compound; space group; method; onset of strong absorption (10 per μm) [eV]; reflectance at 589 nm [%]; refractive index at 589 nm; extinction coefficient at 589 nm; refractive index at 193 nm; extinction coefficient at 193 nm
Mg4TeS3O16; P-43m; DFT (r2SCAN); 5.601; 2.855; 1.407; 0.000; 1.423; 0.001
Cd8S6TeSe; Pm; DFT-PBEsol; 2.481; 23.28; 2.821; 0.327; 1.921; 1.731